Computed values

formula	space group	system	functional	perpendicular strain ε⊥ along the (0001) normal [%]
alpha-GeTe	R3m, No. 160	biaxially strained by +0.75% in the (0001) plane	GGA-PBEsol	-0.754
ordered In₀.₅Ga₀.₅Se	P6̄m2, No. 187	biaxially strained by -1.6% in the (0001) plane	r²SCAN+D3(BJ)	0.811
Sb2STe2	R3m	+1.5% biaxial strain in the (0001) plane	PBE+D3(BJ)	-1.688
WTa₄C₅	R3̄m, No. 166	biaxially strained by +1.5% in the (0001) plane	GGA-PBE	-1.189
ordered Si₀.₅Sn₀.₂₅Ge₀.₂₅	P31m, No. 157	biaxially strained by -1% in the (0001) plane	GGA-PBEsol	0.375
GaAlO₃	R3c, No. 161	biaxially strained by +3.6% in the (0001) plane	DFT-LDA	-2.235
Os	P63/mmc	+0.75% biaxial strain in the (0001) plane	GGA-PBEsol	-0.416
ZrSiC₂	P6₃mc, No. 186	biaxially strained by -2.4% in the (0001) plane	GGA-PBEsol	1.269